Simulation summary

* C4Nb3Zr in R-3m, scandium replacing niobium (site 2 of 2), sublattice concentration 1/12: GGA-PBE substitution energy E_sub -0.6 eV
* C3Hf2Ti in P-3m1: PET-OMAD-S (machine-learned potential) G_VRH 167.8 GPa, E_VRH 404.9 GPa, C11 449.4 GPa, C12 118.6 GPa, C13 126.8 GPa, C33 424.9 GPa